First-principles data

NiRhPd (I4mm) / DFT-r2SCAN / electrons per atom (filled shells, Ni 3d) 8.7 / band centre from the Fermi level (filled shells, Ni 3d) -2.17 eV / electrons per atom (filled shells, Rh 4d) 8.2 / band centre from the Fermi level (filled shells, Rh 4d) -2.81 eV / electrons per atom (filled shells, Pd 4d) 9.3 / band centre from the Fermi level (filled shells, Pd 4d) -3.06 eV